{"compound": "Al2NP", "space_group": "P-3m1", "method": "rVV10", "calculated band gap [eV]": 0.00}
{"compound": "AuFeH6K2", "space_group": "P4/mmm, tetragonal", "method": "PET-OMat-S (machine-learned potential)", "lowest optical phonon at the zone centre (negative if imaginary) [cm⁻¹]": 51.83}